Calculations on the gas-phase reaction CrCp2 + HF → CrCpF + CpH with transition-state theory on CCSD(T)//PBE0-D3(BJ) (remark: not checked against measurements; a ground state's spin is unsure; the program warned about an electronic state; the products need a change of spin; the barrier from the reactants' complex may be much higher) yield a log10 of the pseudo-first-order rate coefficient (s⁻¹) at 200 °C under 100 Pa of the co-reactant of -10.1, a log10 of the pseudo-first-order rate coefficient (s⁻¹) at 300 °C under 100 Pa of the co-reactant of -7.7 and a log10 of the pseudo-first-order rate coefficient (s⁻¹) at 400 °C under 100 Pa of the co-reactant of -6.1.